Computed values

Task: estimate the r2SCAN+rVV10 result for a free-standing (110) film of 6 cation layers cut from tetragonal (P42/nmc) Hf0.5Zr0.5O2 (indexed on a 3.6 × 3.6 × 5.2 Å cell, Hf and Zr in alternate planes, with 1 NH3 taken up on each face per 26 Å² cell) (remark: not checked against measurements; the bare film is only metastable; it may have no barrier to the lower form; only metastable).
Answer: energy change from the bare film (per NH3 taken up, negative if favorable) -1.364 eV

Q: What does LDA on r2SCAN+rVV10 geometries give for a free-standing (011) film of 12 cation layers cut from polar orthorhombic (Pca21) HfO2 (polar axis c, with 3 H2O taken up on each face and 1 × (H⁺ taken off on the positive face and H⁺ added on the negative face) per 37 Å² cell) (remark: not checked against measurements; the bare film is only metastable)?
A: The energy change from the bare film (per cell, taking up H2O, negative if favorable) is -12.325 eV.

Task: estimate the PBEsol on r2SCAN+rVV10 geometries result for a free-standing (001) film of 2 cation layers cut from monoclinic (P21/c) ZrO2 (with 2 H2O taken up on each face per 27 Å² cell) (remark: the same calculation in r2SCAN+rVV10 missed its lab check; the bare film is only metastable).
Answer: energy change from the bare film (per H2O taken up, negative if favorable) -1.560 eV

Q: What does LDA on r2SCAN+rVV10 geometries give for a free-standing (0001) film of 6 cation layers cut from wurtzite (P63mc) AlN (2×2 cell, with 3 × (OH⁻ added on the positive face and H⁺ added on the negative face) per 33 Å² cell) (remark: not checked against measurements; the bare film is only metastable)?
A: The energy change from the bare film (per pair of charges put on the faces, taking up H2O, negative if favorable) is -5.462 eV.